First-principles data

| crystal | symmetry | measured | functional | result |
|---|---|---|---|---|
| SrHf2O5 | Immm | - | DFT (r2SCAN) | density 8.34 g/cm³; energy above competing phases 182 meV/atom; cohesive energy 7.12 eV/atom |
| CaFeAs2 | P21/m | - | DFT (r2SCAN) | density 5.06 g/cm³; energy above competing phases -30 meV/atom; cohesive energy 3.86 eV/atom |
| GaB | P1 | - | DFT (r2SCAN) | density 4.92 g/cm³; energy above competing phases 66 meV/atom; cohesive energy 4.45 eV/atom; states at Fermi level 0.14 per eV per atom |
| MgAl2O4 spinel | Fd-3m | density 3.55 g/cm³ (spinel), cohesive energy 6.101 eV per atom | DFT (r2SCAN) | density 3.58 g/cm³; energy above competing phases -41 meV/atom; cohesive energy 6.15 eV/atom |
| In2SiTe5 | C222_1 | - | r2SCAN+rVV10 | density 5.33 g/cm³; energy above competing phases 44 meV/atom; cohesive energy 3.10 eV/atom |
| Ba2Al2Te5 | Aea2 | - | DFT (r2SCAN) | density 4.67 g/cm³; energy above competing phases 59 meV/atom; cohesive energy 3.77 eV/atom |
| Rb4Ti2NH2OF15 | P1 | - | DFT (r2SCAN) | density 3.31 g/cm³; energy above competing phases 9 meV/atom; cohesive energy 4.38 eV/atom |
| RaCN2 | I4/mcm | - | DFT (r2SCAN) | density 6.25 g/cm³; energy above competing phases -456 meV/atom; cohesive energy 5.52 eV/atom |
| GeSe3 | C2/m | GeSe3 (amorphous): density 4.355 g/cm³ (293 K) | r2SCAN+rVV10 | density 4.39 g/cm³; energy above competing phases 154 meV/atom; cohesive energy 3.11 eV/atom |
| Cu2As2O7 | C2/m | Cu2As2O7 (monoclinic): density 4.67 g/cm³ | r2SCAN+U | density 4.79 g/cm³; energy above competing phases 15 meV/atom |
| Zn2GaSbN4 | Pna2_1 | - | r2SCAN+rVV10 | density 6.37 g/cm³ |
| Fe2MoO6 | Cm | - | r2SCAN+U | density 4.09 g/cm³ |
| Cu3NbTe4 | P3m1 | - | r2SCAN+rVV10 | density 6.77 g/cm³; energy above competing phases 243 meV/atom; cohesive energy 3.73 eV/atom; states at Fermi level 0.63 per eV per atom |
| Ba3Mn4Hg2As4 | I4/mmm | - | DFT (r2SCAN) | density 6.60 g/cm³; cohesive energy 3.28 eV/atom; states at Fermi level 0.30 per eV per atom |
| PBrCl4 | P4/nmm | - | r2SCAN+rVV10 | density 2.53 g/cm³; energy above competing phases 11 meV/atom; cohesive energy 2.44 eV/atom |
| Ba2AuBi | Fm-3m | - | r2SCAN+rVV10 | density 7.97 g/cm³; energy above competing phases 24 meV/atom; cohesive energy 3.73 eV/atom |